Computed values

Within r2SCAN+rVV10, BiCu₃Se₄ (P-43m) is found to have a computed band gap of 0.00 eV.

ordered Cd₀.₄Mg₀.₆S₀.₆Se₀.₄ (Imm2) was studied in DFT (PBEsol), where its average volume per atom equals 24.7 Å3/atom.

Ag₈Ga (I4/mmm) was studied in MACE-MPA-0 (machine-learned potential), where its elastic tensor component C44 equals 35.37 GPa, its polycrystalline Poisson's ratio ν (Hill average) equals 0.370, its longitudinal wave speed cL in a polycrystal equals 3.311 km s⁻¹, its aggregate shear-wave velocity VS equals 1.505 km s⁻¹ and its elastic-constant Debye temperature TD equals 193.3 K.

Within HSE06 hybrid DFT, molybdenum mononitride (P6₃/mmc) ([1-100] axis strained by +2.4%, remaining dimensions unchanged) is found to have a density of electronic states g(E) within roughly 0.2 eV on either side of the Fermi level of 0.290 states/eV per atom, a ΔE vs. the undeformed cell of 11.78 meV per atom and a uniaxial stress (tension positive) of 15.62 GPa.